## TiVCo2Si2 in Pmn21, neutral Si-on-Co antisite (site 2 of 2), 24-atom cell, from the pure elements
MACE-MPA-0 (machine-learned potential) results
E$_f$: 0.94 eV